[HSE06] HfNbTaTiC4 (P-1) (remark: doubtful: it includes the strain energy of another functional's geometry): ΔH_mix relative to HfNbTi2C4 (C2/m) and HfNbTa2C4 (C2/m) = -15.10 meV/atom